Cl diffusion along the Σ5 (210)[001] symmetric tilt grain boundary in fcc Cu | RPBE (remark: the same calculation in r2SCAN missed its lab check) | activation energy for migration of the Cl–vacancy pair on Cu sites along [001] 0.87 eV | activation energy for migration of the Cl–vacancy pair on Cu sites along [1-20] 1.16 eV | barrier to chlorine migration by an interstitial or interstitialcy mechanism along [001] 0.70 eV